Formula	Space group	System	Functional	Remark	E_ads of NH3 (r2SCAN) [eV]
HfZr4N5 (hafnium zirconium nitride)	I4/m	(001)-oriented surface	r2SCAN	-	-0.91
inverse trirutile WV2O6(110) surface	-	slab: large	r2SCAN	-	-1.28
Mo3B2 (molybdenum boride)	P4/mbm	-	r2SCAN	−1.47 eV on another face	-1.19